Simulation summary

Crystal	Symmetry	Case	Method	Remark	Result
TiSi2	No. 70	dissolved Ta, rich limits set by the pure elements or spontaneous vacancies, ignoring other compounds	r2SCAN meta-GGA	not checked against measurements; a lower, disordered structure isn't counted; this route is in doubt	equilibrium interstitial diffusion activation energy Q in the Ti-rich limit, measured from its lowest-energy site 4.17 eV; equilibrium interstitial diffusion activation energy Q in the Si-rich limit, measured from its lowest-energy site 5.76 eV
MgO	No. 225	Cl atom occupying an O lattice site, in its lowest form at each charge	HSE06 hybrid DFT	not checked against measurements	principal value of the isotropic elastic dipole tensor, P, for q = +1 and EF = E_VBM (positive = expansive) 14.4 eV